DFT results

Formula  System  Functional  Remark  ¹⁷O QCC (C_Q) [MHz]  EFG asymmetry parameter η
a-InGaZnO4 (cooling rate 270 K/ps)  O atom (bonded to 2 In, 1 Ga and 1 Zn; 3.48 Å from the defect) at an O vacancy (charge 0; the missing O was bonded to 1 In and 2 Ga; nearest metals Ga at 1.4 Å, Ga at 1.5 Å, In at 2.3 Å, In at 3.3 Å and In at 3.7 Å)  r²SCAN  such values missed their lab check; a learned potential made the glass; includes a lasting rearrangement of the glass  -2.49  0.64